DFT results

- Pd2BaP2 (P4/mmm, No. 123), (001)-oriented surface: r²SCAN surface energy 0.71 J/m2
- rock-salt InN (Fm-3m, No. 225): r2SCAN+rVV10 density 8.55 g/cm³, energy above competing phases 133 meV/atom, cohesive energy 3.74 eV/atom [lab value: InN (P63mc): cohesive energy 3.86 eV per atom (heats of formation); InN (hexagonal, P63mc): density 6.88 g/cm³ (298 K)]
- Y2S3 (Pnma, No. 62): r2SCAN+rVV10 density 4.25 g/cm³, energy above competing phases -39 meV/atom, cohesive energy 6.01 eV/atom [lab value: Y2S3 (P21/m): cohesive energy 5.91 eV per atom (heats of formation); Y2S3 (monoclinic, P21/m): density 3.91 g/cm³]
- NbBa2RbO5 (I4/mcm, No. 140): r²SCAN volume 19.1 Å³/atom
- Cd3TeO6 (P21/c, No. 14): r²SCAN formation energy -1.31 eV/atom
- rutile-type SiO2: r2SCAN+rVV10 formation energy -2.96 eV/atom [lab value: formation enthalpy -874.4 kJ/mol (stishovite, 298 K)]
- NpBa2LiO6 (Fm-3m, No. 225): HSE06 computed least direct gap 2.95 eV
- MgB2H2F6 (P-3, No. 147): r²SCAN formation energy -2.53 eV/atom